Simulation summary

Ni<sub>15</sub>CuAl<sub>4</sub> [P4/mmm] was studied in r2SCAN, where its main component V<sub>zz</sub> of the EFG tensor at Cu equals -0.29 ×10²¹ V/m², its EFG asymmetry (Cu) equals 0.00, its absolute value of eQV_zz/h at the copper nucleus equals 1.53 MHz and its position of the highest-frequency peak in the copper NQR spectrum equals 0.764 MHz.
Au<sub>5</sub>Ga<sub>2</sub>Sn<sub>2</sub> [C2/m] was studied in r2SCAN, where its main component V<sub>zz</sub> of the EFG tensor at Ga equals -3.93 ×10²¹ V/m², its EFG asymmetry (Ga) equals 0.09, its absolute value of eQV_zz/h at the gallium nucleus equals 16.2 MHz, its position of the highest-frequency peak in the gallium NQR spectrum equals 8.13 MHz, its main component V<sub>zz</sub> of the EFG tensor at Sn equals 6.16 ×10²¹ V/m² and its EFG asymmetry (Sn) equals 0.72.
CrFe<sub>2</sub>Pt [I4/mmm] was studied in r2SCAN, where its main component V<sub>zz</sub> of the EFG tensor at Cr equals 0.62 ×10²¹ V/m², its EFG asymmetry (Cr) equals 0.00, its absolute value of eQV_zz/h at the chromium nucleus equals 2.24 MHz, its position of the highest-frequency peak in the chromium NQR spectrum equals 1.12 MHz, its main component V<sub>zz</sub> of the EFG tensor at Fe equals 3.74 ×10²¹ V/m² and its EFG asymmetry (Fe) equals 0.00.
K<sub>4</sub>TlCe<sub>3</sub>Se<sub>8</sub> [R-3m] was studied in r2SCAN+rVV10, where its main component V<sub>zz</sub> of the EFG tensor at Tl equals 1.74 ×10²¹ V/m² and its EFG asymmetry (Tl) equals 0.00.
Ca3SnH2 [Cmcm] was studied in r2SCAN, where its main component V<sub>zz</sub> of the EFG tensor at Sn equals -6.12 ×10²¹ V/m², its EFG asymmetry (Sn) equals 0.13, its main component V<sub>zz</sub> of the EFG tensor at H equals -0.039 ×10²¹ V/m², its EFG asymmetry (H) equals 0.00, its absolute value of eQV_zz/h at the hydrogen nucleus equals 0.0027 MHz and its position of the highest-frequency peak in the hydrogen NQR spectrum equals 0.002 MHz.
Within r2SCAN+U, HfTiMoO<sub>6</sub> [P4<sub>2</sub>nm] is found to have a main component V<sub>zz</sub> of the EFG tensor at Hf of 16.1 ×10²¹ V/m², an EFG asymmetry (Hf) of 0.05, an absolute value of eQV_zz/h at the hafnium nucleus of 1312 MHz, a position of the highest-frequency peak in the hafnium NQR spectrum of 281 MHz, a main component V<sub>zz</sub> of the EFG tensor at Ti of 2.49 ×10²¹ V/m² and an EFG asymmetry (Ti) of 0.36.
Within r2SCAN, Ca<sub>2</sub>Mg<sub>3</sub>Ga [Cm] is found to have a main component V<sub>zz</sub> of the EFG tensor at Ga of -3.28 ×10²¹ V/m², an EFG asymmetry (Ga) of 0.77, an absolute value of eQV_zz/h at the gallium nucleus of 13.6 MHz and a position of the highest-frequency peak in the gallium NQR spectrum of 7.42 MHz.
NaMoO(P<sub>2</sub>O<sub>7</sub>) [P2<sub>1</sub>2<sub>1</sub>2<sub>1</sub>] was studied in r2SCAN+U, where its main component V<sub>zz</sub> of the EFG tensor at Na equals 0.81 ×10²¹ V/m², its EFG asymmetry (Na) equals 0.82, its absolute value of eQV_zz/h at the sodium nucleus equals 2.03 MHz, its position of the highest-frequency peak in the sodium NQR spectrum equals 1.12 MHz, its main component V<sub>zz</sub> of the EFG tensor at Mo equals -0.78 ×10²¹ V/m² and its EFG asymmetry (Mo) equals 0.88.
Within r2SCAN+rVV10, C<sub>8</sub>H<sub>12</sub>ClCu [P-1] is found to have a main component V<sub>zz</sub> of the EFG tensor at Cu of -4.93 ×10²¹ V/m², an EFG asymmetry (Cu) of 0.44, an absolute value of eQV_zz/h at the copper nucleus of 26.2 MHz, a position of the highest-frequency peak in the copper NQR spectrum of 13.5 MHz, a main component V<sub>zz</sub> of the EFG tensor at Cl of -8.66 ×10²¹ V/m² and an EFG asymmetry (Cl) of 0.16.
RbCdSb [P63/mmc] was studied in r2SCAN+rVV10, where its main component V<sub>zz</sub> of the EFG tensor at Sb equals -17.9 ×10²¹ V/m², its EFG asymmetry (Sb) equals 0.00, its absolute value of eQV_zz/h at the antimony nucleus equals 235 MHz and its position of the highest-frequency peak in the antimony NQR spectrum equals 70.5 MHz.
CsLiTiCl<sub>6</sub> [P312] was studied in r2SCAN+rVV10, where its main component V<sub>zz</sub> of the EFG tensor at Cs equals -7.98 ×10²¹ V/m², its EFG asymmetry (Cs) equals 0.00, its absolute value of eQV_zz/h at the cesium nucleus equals 0.662 MHz, its position of the highest-frequency peak in the cesium NQR spectrum equals 0.142 MHz, its main component V<sub>zz</sub> of the EFG tensor at Li equals 0.00 ×10²¹ V/m² and its main component V<sub>zz</sub> of the EFG tensor at Ti equals -0.25 ×10²¹ V/m².
Within r2SCAN+rVV10, Tl2PbGeCl6 [C2/m] is found to have a main component V<sub>zz</sub> of the EFG tensor at Tl of -5.13 ×10²¹ V/m², an EFG asymmetry (Tl) of 0.27, a main component V<sub>zz</sub> of the EFG tensor at Pb of 5.76 ×10²¹ V/m², an EFG asymmetry (Pb) of 0.82, a main component V<sub>zz</sub> of the EFG tensor at Ge of 0.72 ×10²¹ V/m² and an EFG asymmetry (Ge) of 0.78.